First-principles data

According to MACE-MPA-0 (machine-learned potential), YCuO3 (space group Pbcm) (remark: without LO-TO splitting) has a highest Γ-point phonon frequency of 623 cm⁻¹.
At the MACE-MPA-0 (machine-learned potential) level, a neutral Pt-on-Se antisite (site 7 of 9) in Pt5Se9Te (space group P1) (30-atom cell, from the pure elements) (remark: doubtful: it includes the strain energy of another functional's geometry) shows an energy of formation of 1.31 eV.
At the HSE06 level, Si substituting for In in Mg2AgInTe4 (space group I-42m) (1 in 4) (remark: doubtful: it includes the strain energy of another functional's geometry) shows a substitution energy of 2.23 eV.
According to PBEsol, a Ta-on-Nb substitution (Ta_Nb) in TiNbCN (space group I41md, tetragonal) (1/8 substitution) has a N(E) within ~0.4 eV of EF of 0.341 states/eV per atom.
At the HSE06 level, the neutral Se vacancy (V_Se) (site 2 of 4) in PbCd5S2Se4 (space group Cm, monoclinic) (36-atom supercell, elemental reference states) shows an energy of formation of 3.31 eV.
At the vdW-DF2 level, a neutral Al antisite on the Ga site (Al_Ga) (next to 3 N) in GaAlNAs (space group Cm, monoclinic) (36 atoms/cell) shows a N(E) within ~0.4 eV of EF of 0.073 states/eV per atom.
At the r²SCAN+D3(BJ)+SOC level, Sc3P2 (space group Pnma, orthorhombic) shows a N(E) within ~0.4 eV of EF of 0.676 states/eV per atom.
At the PBEsol+DMFT level, a Co-on-Pd substitution (Co_Pd) in Ti6PdIn (space group Pm-3, cubic) (1/4 substitution) shows a maximum long-time d-shell magnetic moment in the paramagnetic phase of 0.263 μ_B and a maximum equal-time d-shell moment of 1.677 μ_B.
At the HSE03 level, a (11-20) film of HfZrBiSb (about 10 Å thick) shows a work function φ of 3.94 eV.
At the B1WC level, FrScSe2 (space group P63/mmc, hexagonal) shows a theoretical largest spacing between adjacent energy levels near the Fermi level of 2.284 eV and a theoretical electronic gap between occupied and empty levels of 2.284 eV.
According to HSE06, the (111) surface of Cs2GeBr6 (space group Fm-3m) (12.3 Å film) has a theoretical direct band gap of 2.359 eV.
According to rMS-RPBEl, the neutral Zr vacancy (V_Zr) (8-fold site) in Zr5In3 (space group P63/mcm, hexagonal) (supercell of 32 atoms, under zirconium-rich conditions) (remark: doubtful: it includes the strain energy of another functional's geometry) has an energy of formation of 2.50 eV.
According to MACE-MPA-0 (machine-learned potential), Pb3S2Se (space group P21/m, monoclinic) has a lowest zone-centre optic mode frequency (negative when imaginary) of -31.64 cm⁻¹.
At the r2SCAN level, the neutral Sc vacancy (V_Sc) (site 2 of 2) in ScInGaN3 (space group C2, monoclinic) (48 atoms/cell) shows a mean radial displacement of the defect's first coordination shell (positive outward) of 0.156 angstrom and a largest displacement magnitude among host-lattice atoms of 0.302 angstrom.
At the HSE06 level, Zn2Ga2N2SO (space group Pm, monoclinic) shows a theoretical band gap of 1.45 eV.
At the SCAN+rVV10 level, a Li-on-Pd substitution (Li_Pd) (site 3 of 5) in Pd12Au3Bi (space group P4/mmm, tetragonal) (1/24 substitution) (remark: doubtful: it includes the strain energy of another functional's geometry) shows a substitution energy of -1.18 eV.